| Crystal | System | Functional | Remark | E_a relative to separately adsorbed reactants [eV] |
|---|---|---|---|---|
| the reaction Al(CH3)3* + MoO2Cl2* → Al(CH3)3Cl* + MoO2Cl* on Mo(110) | - | RPBE//rev-vdW-DF2 | only an estimate, as no saddle converged | 0.97 |
| O*-assisted conversion of Ru(acac)2* to Ru(CH₃C(O)CHC(CH₂)O)(acac)* + OH* on Ru(101̄1) | acac: acetylacetonate | optB88-vdW//rev-vdW-DF2 | the same calculation in rev-vdW-DF2 missed its lab check | 1.04 |